Simulation summary

Compound  Space group  Case  Method  Remark  Vacuum work function [eV]
Al2BP2As(1 0 0)  I-4m2  5.5 Å slab  r2SCAN meta-GGA  doubtful  5.34
HfZrGa2  I41md  (110) surface, 8.1 Å film  HSE06 hybrid DFT  -  4.43
LaIn3Bi2  C2/c  (001) surface, 9.2 Å film  r²SCAN+SOC  -  3.82
PdIn2(1 0 0)  I4/mcm  9.8 Å slab  BLYP  -  3.66
Pt8Al  -  (100) slab, slab thickness ca. 8 Å, Miller indices {110} in the underlying cubic lattice, Ni substitution at the outermost Pt positions  r2SCAN meta-GGA  -  4.16
La2Sc2BiSb(1 0 0)  I4mm  4.5 Å slab  vdW-DF3-opt2  -  3.34
PtAuSn4(1 0 1)  P4/mmm  11.4 Å slab  r2SCAN meta-GGA  -  4.21
Ti2VSn  P4/mmm  (110) surface, 11.7 Å film  mBEEF  -  4.59
Mn6FeCo5  Immm  (001) surface, 5.9 Å film  vdW-DF-C09  -  4.72
Ca2Pt2Ge(1 0 0)  Fdd2  9.7 Å slab  r²SCAN+SOC  -  3.52
TaVB4  P6/mmm  (11-20) surface, 4.6 Å film  HSE12s  -  5.27
TiCoNi2Si2(1 0 0)  P2_1/m  11.4 Å slab  DFT-LDA  -  4.83